triclinic Mn3Nb(PO4)4 in P1 by r2SCAN+U shifted to the HSE06 gap → computed optical absorption onset relative to E_g 0.02 eV, lowest photon energy with direct absorption coefficient α_dir ≥ 10 μm⁻¹ 2.25 eV, direct absorption coefficient at 589 nm 0.00 per μm, photovoltaic efficiency limit of a 0.5 μm film from direct optical transitions 16.7 %